Q: What does GW (G0W0@HSE06) give for alpha-Bi2O3 in P21/c (-2% uniaxial strain along [100])?
A: The computed minimum direct band gap is 3.839 eV.
As measured, unstrained Bi2O3 (β, tetragonal, P-421c) has a band gap of 2.58 eV.

Q: What does r²SCAN give for Cd3Be2STe4 in Cm (+4.5% shear strain between [010] and [100])?
A: The computed minimum direct band gap is 1.591 eV.

Q: What does PBE0 give for Al2Ag2S3Te in C2 (+1.6% uniaxial strain along [001])?
A: The computed minimum direct band gap is 3.319 eV.

Q: What does HSE give for SnCdPb2Te4 in R3m (at 2 GPa)?
A: The computed minimum direct band gap is 0.874 eV.

Task: estimate the PBEsol+SOC result for Bi2CN2O2 in P-3m1.
Answer: computed minimum direct band gap 2.061 eV

Q: What does N12-SX give for Mo2WSe4Te2 in P3m1 (+3.6% uniaxial strain along [11-20])?
A: The computed minimum direct band gap is 0.878 eV.

Q: What does BLYP give for Zn5CaO6 in P3m1?
A: The computed minimum direct band gap is 1.112 eV.

Q: What does sX-LDA give for Pt2HfS2Se4 in P3m1?
A: The computed minimum direct band gap is 1.136 eV.

Q: What does HSE give for Sc4C3 in I-43d (+0.5% biaxial strain in the (001) plane)?
A: The computed minimum direct band gap is 1.046 eV, the strain-induced change in total energy is 0.479 meV atom⁻¹ and the half-trace of the in-plane stress tensor (compression negative) is 1.234 GPa.

Task: estimate the HSE result for Cs4Au2SbP in Amm2.
Answer: computed minimum direct band gap 1.682 eV and hole eff. mass (directional harmonic avg.) 1.012 m0

Q: What does HSE give for aluminium arsenate (AlAsO4) in C222_1 (-1% biaxial strain in the (001) plane)?
A: The computed minimum direct band gap is 6.217 eV and the hole eff. mass (directional harmonic avg.) is 2.730 m0.

Q: What does HSE give for Hg2Cd2MgTe5 in I-4m2 (+2% uniaxial strain along [001], other dimensions held)?
A: The computed minimum direct band gap is 0.922 eV, the strain-induced change in total energy is 2.098 meV atom⁻¹ and the uniaxial stress (tension positive) is 1.001 GPa.

Task: estimate the HSE result for InGaPAs in Pmm2.
Answer: computed minimum direct band gap 1.132 eV

Q: What does r2SCAN+rVV10 give for C3H3IO2 in Cmce (at 2 GPa)?
A: The computed minimum direct band gap is 2.578 eV.

Task: estimate the HSE result for PbTaNbV2O11 in R3m.
Answer: computed minimum direct band gap 3.856 eV

Q: What does DD-r2SCANH give for Mg4SSe3 in Amm2 (+1.2% biaxial strain in the (001) plane)?
A: The computed minimum direct band gap is 4.465 eV.

Task: estimate the SCAN+rVV10 result for Mg8SSe7 in P3m1 (-1.5% biaxial strain in the (0001) plane).
Answer: computed minimum direct band gap 3.309 eV

Q: What does HSE06+D3 give for C6H10S2 in P21/c?
A: The computed minimum direct band gap is 4.742 eV and the hole eff. mass (directional harmonic avg.) is 1.471 m0.

Task: estimate the HSE result for ScCuF4 in P-43m (at 4 GPa).
Answer: computed minimum direct band gap 2.800 eV

Q: What does HSE give for ytterbium diiodide (YbI2) in Pnnm (+5.4% shear strain between [001] and [100]) (remark: doubtful: two programs disagree under PBEsol; 4f levels left out)?
A: The computed minimum direct band gap is 4.634 eV.

Q: What does DD-r2SCANH give for cubic strontium titanium oxide in Pm-3m (+2.4% biaxial strain in the (111) plane, other dimensions held)?
A: The computed minimum direct band gap is 3.896 eV.
As measured, unstrained SrTiO3 (cubic perovskite, Pm-3m) has a smallest direct gap of 3.75 eV (Γ-Γ).

Task: estimate the r2SCAN+D3(BJ)-ATM result for chalcopyrite copper indium ditelluride.
Answer: computed minimum direct band gap 0.478 eV
Measurements on it find a band gap of 0.95 eV (chalcopyrite, 298 K).

Task: estimate the HSEsol result for ZnAg2GeSe3Te in Cm.
Answer: computed minimum direct band gap 0.436 eV

Task: estimate the HSEsol result for Mg2Na2AsP in P-4m2.
Answer: computed minimum direct band gap 1.940 eV